DFT results

| Crystal | System | Functional | Remark | Result |
|---|---|---|---|---|
| C-doped Σ13 (431)[-111] symmetric tilt grain boundary in fcc Cu | 1 solute atom per 0.98 nm² | r²SCAN | not checked against measurements | E_seg^FS (interstitial site in bulk Cu → most stable site on either fracture surface, negative = bound) -0.71 eV |
| C atom at the Cu/Ta2N coincidence interface with Cu(111) parallel to Ta-terminated trigonal Ta2N(0001) | interfacial solute density of one atom per 0.72 nm², 13:9 surface cells in coincidence at 13.9°, Ta2N side strained by -1.2% and -1.2% | r²SCAN | not checked against measurements; an idealized interface, with no sites tried inside the Ta2N; the conductor would break within itself first | interstitial-solute segregation energy to the Ta2N fracture surface from bulk copper (negative for favorable segregation) -2.81 eV |
| O at the coincidence interface of Cu(111) with two sheets of graphene | one solute atom per 0.66 nm², matched at 12:13 surface cells, rotated by 16.1°, graphene strained by -1.5% and -1.5% | r²SCAN+rVV10 | not checked against measurements; an idealized interface, with no sites tried inside the graphene | free-surface segregation energy from an interstitial site in bulk Cu (negative if bound), solute on the Cu fracture surface -1.91 eV |
| oxygen at the coincidence-lattice interface of copper (111) with the tantalum-terminated (0001) face of WC-type TaN | interfacial solute density of one atom per 0.66 nm², 4:3 surface cells in coincidence at 30°, TaN side strained by -0.6% and -0.6% | r²SCAN | not checked against measurements; an idealized interface, with no sites tried inside the TaN; the host has moments that may be an artifact; the conductor would break within itself first | free-surface segregation energy from an interstitial site in bulk Cu (negative if bound), solute on the Cu fracture surface -1.88 eV |
| O at the coherent interface of Cu(111) with two sheets of h-BN | one solute atom per 0.66 nm², matched at 1:1 surface cells, rotated by 0°, BN strained by 0.7% and 0.7% | r²SCAN+rVV10 | not checked against measurements; an idealized interface, with no sites tried inside the BN; includes a transfer of charge that parted faces wouldn't have | interstitial-solute segregation energy to the BN fracture surface from bulk copper (negative for favorable segregation) 1.17 eV |